DFT results

When N on O's site with added F near the interface of amorphous Al2O3 on amorphous InGaZnO4 (2.5 Å into the amorphous InGaZnO4 from interface 1) is calculated with HISS (remark: one site in one model; one charge is only metastable; the glass itself may hold the carrier; includes a wider rearrangement of the stack; the same calculation in HSE06 missed its lab check), the transition level above valence band of amorphous InGaZnO4 (+1/0) is 3.58 eV.